First-principles data

compound; case; functional; remark; result
Si(100)-2×1 with the dangling bond of every dimer atom saturated by one F; "etch step F2(g) → F (on a further Si) + F (on the site's neighbour Si and a further Si), with the surface's Si-Si parted (the first reaction of F2 near the C-Si back bond of (*Si)2CF2; once the site has reacted with 1 F2; C in place of the reacting Si atom), 1.18 nm² cell"; HSE06-D3(BJ)//r2SCAN+rVV10; not checked against measurements; "adsorption energy ΔE_ads of the unreacted species (more negative = more strongly bound) -0.04 eV; reaction energy from separated reactants to product -5.96 eV"
hydroxylated (101) surface of α-cristobalite SiO2, 4.9 OH nm⁻², all single silanols; "reaction O-HfCl3* + glycol → O-HfCl2(OCH2CH2OH)* + HCl (co-reactant's ligand exchange; following O-H* + HfCl4 → O-HfCl3* + HCl; the grafted Hf is bonded to one O and one OH of the surface), 1.63 nm² cell"; RPBE//r2SCAN+rVV10; not checked against measurements; "E_ads of the unreacted molecule (negative = bound) -0.54 eV; E_rxn (separated products vs. separated reactants) 0.04 eV; E_rxn at the most stable site found (separated products vs. separated reactants) -0.19 eV; energy of the adsorbed products relative to the separated reactants, before desorption -0.07 eV; energy cost of desorbing the gaseous product from the surface 0.12 eV"